[r2SCAN meta-GGA] amorphous indium gallium zinc oxide with an atomic ratio of In:Ga:Zn = 4:1:1, In atom (bonded to 6 O; 3.07 Å from the defect) at interstitial H (charge -1; as H on metal; nearest metals Ga at 1.6 Å, In at 2.0 Å, In at 3.1 Å, In at 3.3 Å and In at 3.4 Å) (remark: not checked against measurements; a learned potential made the glass; usually not the lowest form at this charge; includes a lasting rearrangement of the glass; without the cell's charged background, about 0.2 eV higher per unit of positive charge; with the core hole its sign may differ): initial-state In 1s binding energy relative to the average for indium in the defect-free film = -0.10 eV, change in the atom's initial-state In 1s binding energy on introducing the defect = 0.22 eV
[r2SCAN meta-GGA] amorphous ternary oxide containing indium and gallium in a mole ratio of 3 to 1, In atom (with a share of the trapped electrons; neighbours O at 2.13, 2.17, 2.18 and 2.25 Å; nearest metal In at 3.07 Å; 1.74 Å from the defect) at an O vacancy (charge 0; the missing O was bonded to 4 In; nearest metals In at 1.7 Å, In at 2.2 Å, In at 2.4 Å, In at 2.8 Å and In at 3.3 Å) (remark: not checked against measurements; a learned potential made the glass; it may ionize in a larger cell; with the core hole its sign may differ): initial-state In 1s binding energy relative to the average for indium in the defect-free film = 0.43 eV, change in the atom's initial-state In 1s binding energy on introducing the defect = 0.38 eV
[r2SCAN meta-GGA] amorphous ternary oxide containing indium and zinc in a mole ratio of 1 to 5, In atom (bonded to 5 O; 3.37 Å from the defect) at an O vacancy holding two H (charge +2; as one H on metal and a hydroxyl; the missing O was bonded to 4 Zn; nearest metals Zn at 1.9 Å, Zn at 2.0 Å, Zn at 2.2 Å, Zn at 2.4 Å and Zn at 2.7 Å) (remark: not checked against measurements; a learned potential made the glass; without the cell's charged background, about 0.2 eV higher per unit of positive charge; with the core hole its sign may differ): initial-state In 1s binding energy relative to the average for indium in the defect-free film = 0.20 eV, change in the atom's initial-state In 1s binding energy on introducing the defect = 0.01 eV
[r2SCAN meta-GGA] amorphous indium gallium zinc oxide with an atomic ratio of In:Ga:Zn = 2:3:1, In atom (bonded to 6 O; 3.03 Å from the defect) at interstitial H (charge -1; as H on metal; nearest metals In at 1.7 Å, In at 3.0 Å, Ga at 3.1 Å, Ga at 3.3 Å and Ga at 3.6 Å) (remark: not checked against measurements; a learned potential made the glass; usually not the lowest form at this charge; without the cell's charged background, about 0.2 eV higher per unit of positive charge; with the core hole its sign may differ): initial-state In 1s binding energy relative to the average for indium in the defect-free film = 0.19 eV, change in the atom's initial-state In 1s binding energy on introducing the defect = 0.04 eV
[r2SCAN meta-GGA] amorphous ternary oxide containing indium and gallium in a mole ratio of 2 to 1, In atom (bonded to 5 O; to 6 O without the defect; 2.11 Å from the defect) at an O vacancy (charge 0; the missing O was bonded to 2 In and 2 Ga; nearest metals In at 1.7 Å, Ga at 1.7 Å, In at 2.1 Å, Ga at 2.9 Å and Ga at 3.6 Å) (remark: not checked against measurements; a learned potential made the glass; includes a lasting rearrangement of the glass; with the core hole its sign may differ): initial-state In 1s binding energy relative to the average for indium in the defect-free film = 0.10 eV, change in the atom's initial-state In 1s binding energy on introducing the defect = 0.50 eV
[r2SCAN meta-GGA] amorphous In-Ga oxide (In:Ga = 1:5), In atom (neighbours O at 2.07, 2.11, 2.16, 2.18, 2.24 and 2.24 Å; nearest metal Ga at 2.88 Å; 3.06 Å from the defect) at interstitial H (charge +1; as a hydroxyl; nearest metals Ga at 2.4 Å, Ga at 2.6 Å, Ga at 2.9 Å, Ga at 2.9 Å and In at 3.1 Å) (remark: not checked against measurements; a learned potential made the glass; includes a lasting rearrangement of the glass; without the cell's charged background, about 0.2 eV higher per unit of positive charge; with the core hole its sign may differ): initial-state In 1s binding energy relative to the average for indium in the defect-free film = -0.34 eV, change in the atom's initial-state In 1s binding energy on introducing the defect = 0.32 eV
[r2SCAN meta-GGA] amorphous ternary oxide containing indium and zinc in a mole ratio of 5 to 1, In atom (bonded to 6 O; 3.73 Å from the defect) at an O vacancy holding two H (charge +2; as one H on metal and a hydroxyl; the missing O was bonded to 2 In and 1 Zn; nearest metals Zn at 1.8 Å, In at 2.2 Å, In at 2.5 Å, In at 3.4 Å and In at 3.4 Å) (remark: not checked against measurements; a learned potential made the glass; without the cell's charged background, about 0.2 eV higher per unit of positive charge; with the core hole its sign may differ): initial-state In 1s binding energy relative to the average for indium in the defect-free film = -0.03 eV, change in the atom's initial-state In 1s binding energy on introducing the defect = 0.08 eV
[r2SCAN meta-GGA] amorphous ternary oxide containing indium and zinc in a mole ratio of 1 to 1, In atom (bonded to 6 O; 3.64 Å from the defect) at an O vacancy holding one H (charge +1; as H on metal; the missing O was bonded to 2 In and 2 Zn; nearest metals Zn at 1.9 Å, In at 2.1 Å, Zn at 2.6 Å, In at 3.0 Å and In at 3.6 Å) (remark: not checked against measurements; a learned potential made the glass; without the cell's charged background, about 0.2 eV higher per unit of positive charge; with the core hole its sign may differ): initial-state In 1s binding energy relative to the average for indium in the defect-free film = -0.06 eV, change in the atom's initial-state In 1s binding energy on introducing the defect = -0.03 eV
[r2SCAN meta-GGA] amorphous ternary oxide containing indium and gallium in a mole ratio of 1 to 2, In atom (bonded to 5 O; 3.90 Å from the defect) at an O vacancy (charge 0; the missing O was bonded to 2 In and 1 Ga; nearest metals Ga at 1.4 Å, In at 2.1 Å, In at 2.5 Å, Ga at 2.9 Å and Ga at 3.3 Å) (remark: not checked against measurements; a learned potential made the glass; with the core hole its sign may differ): initial-state In 1s binding energy relative to the average for indium in the defect-free film = 0.10 eV, change in the atom's initial-state In 1s binding energy on introducing the defect = 0.21 eV
[r2SCAN meta-GGA] amorphous indium gallium zinc oxide with an atomic ratio of In:Ga:Zn = 3:2:1, In atom (with a share of the trapped electrons; neighbours O at 2.15, 2.17, 2.29 and 2.44 Å; nearest metal Zn at 2.75 Å; 3.81 Å from the defect) at interstitial H (charge -1; as a hydroxyl; nearest metals Zn at 2.4 Å, Ga at 2.4 Å, Ga at 2.5 Å, Ga at 2.7 Å and In at 2.9 Å) (remark: not checked against measurements; a learned potential made the glass; metals trap two of the electrons, and in HSE06 such forms are almost never as stable as charge +1; includes a lasting rearrangement of the glass; without the cell's charged background, about 0.2 eV higher per unit of positive charge; with the core hole its sign may differ): initial-state In 1s binding energy relative to the average for indium in the defect-free film = 0.63 eV, change in the atom's initial-state In 1s binding energy on introducing the defect = 0.45 eV
[r2SCAN meta-GGA] amorphous indium gallium zinc oxide with an atomic ratio of In:Ga:Zn = 10:1:1, In atom (with a share of the trapped electrons; neighbours O at 2.16, 2.19, 2.22 and 2.28 Å; nearest metal In at 2.95 Å; 2.94 Å from the defect) at interstitial H (charge -1; as a hydroxyl; nearest metals In at 2.4 Å, In at 2.5 Å, In at 2.7 Å, In at 2.9 Å and Ga at 3.2 Å) (remark: not checked against measurements; a learned potential made the glass; it may ionize in a larger cell; metals trap two of the electrons, and in HSE06 such forms are almost never as stable as charge +1; includes a lasting rearrangement of the glass; without the cell's charged background, about 0.2 eV higher per unit of positive charge; with the core hole its sign may differ): initial-state In 1s binding energy relative to the average for indium in the defect-free film = 0.32 eV, change in the atom's initial-state In 1s binding energy on introducing the defect = 0.36 eV
[r2SCAN meta-GGA] amorphous In-Zn oxide (In:Zn = 2:1), In atom (neighbours O at 2.04, 2.09, 2.15 and 2.38 Å; H at 1.80 Å; nearest metal In at 3.29 Å; 1.68 Å from the defect) at an O vacancy holding one H (charge +1; as H on metal; the missing O was bonded to 3 In; nearest metals In at 1.7 Å, In at 2.0 Å, In at 3.3 Å, Zn at 3.5 Å and In at 3.6 Å) (remark: not checked against measurements; a learned potential made the glass; includes a lasting rearrangement of the glass; without the cell's charged background, about 0.2 eV higher per unit of positive charge; with the core hole its sign may differ): initial-state In 1s binding energy relative to the average for indium in the defect-free film = 0.06 eV, change in the atom's initial-state In 1s binding energy on introducing the defect = 0.29 eV
[r2SCAN meta-GGA] amorphous In-Ga-Zn oxide (In:Ga:Zn = 2:1:1), In atom (bonded to 6 O; 2.74 Å from the defect) at interstitial H (charge +1; as a hydroxyl; nearest metals Zn at 2.5 Å, In at 2.5 Å, Ga at 2.7 Å, In at 2.7 Å and In at 2.9 Å) (remark: not checked against measurements; a learned potential made the glass; includes a lasting rearrangement of the glass; without the cell's charged background, about 0.2 eV higher per unit of positive charge; with the core hole its sign may differ): initial-state In 1s binding energy relative to the average for indium in the defect-free film = -0.45 eV, change in the atom's initial-state In 1s binding energy on introducing the defect = -0.07 eV
[r2SCAN meta-GGA] amorphous In2O3 (a-In2O3), In atom (bonded to 6 O; 3.48 Å from the defect) at an O vacancy (charge +2; the missing O was bonded to 4 In; nearest metals In at 2.5 Å, In at 2.5 Å, In at 2.5 Å, In at 2.7 Å and In at 3.5 Å) (remark: not checked against measurements; a learned potential made the glass; without the cell's charged background, about 0.2 eV higher per unit of positive charge; with the core hole its sign may differ): initial-state In 1s binding energy relative to the average for indium in the defect-free film = 0.12 eV, change in the atom's initial-state In 1s binding energy on introducing the defect = 0.09 eV
[r2SCAN meta-GGA] amorphous indium gallium zinc oxide with an atomic ratio of In:Ga:Zn = 5:1:6, In atom (bonded to 4 O; 3.92 Å from the defect) at an O vacancy with one H 2.7 Å away (charge -1; as H on metal; the missing O was bonded to 1 In, 1 Ga and 1 Zn; the metals nearest to the vacant site are Ga at 1.6 Å, Zn at 1.7 Å, In at 2.3 Å, Zn at 3.2 Å and Zn at 3.7 Å) (remark: not checked against measurements; a learned potential made the glass; it may ionize in a larger cell; metals trap two of the electrons, and in HSE06 such forms are almost never as stable as charge +1; without the cell's charged background, about 0.2 eV higher per unit of positive charge; with the core hole its sign may differ): initial-state In 1s binding energy relative to the average for indium in the defect-free film = 0.00 eV, change in the atom's initial-state In 1s binding energy on introducing the defect = -0.04 eV
[r2SCAN meta-GGA] amorphous indium gallium zinc oxide with an atomic ratio of In:Ga:Zn = 2:1:2, In atom (bonded to 5 O; 3.88 Å from the defect) at interstitial H (charge -1; as a hydroxyl; nearest metals Zn at 2.4 Å, In at 2.5 Å, Zn at 2.7 Å, In at 2.9 Å and In at 3.0 Å) (remark: not checked against measurements; a learned potential made the glass; it may ionize in a larger cell; metals trap two of the electrons, and in HSE06 such forms are almost never as stable as charge +1; without the cell's charged background, about 0.2 eV higher per unit of positive charge; with the core hole its sign may differ): initial-state In 1s binding energy relative to the average for indium in the defect-free film = 0.39 eV, change in the atom's initial-state In 1s binding energy on introducing the defect = -0.06 eV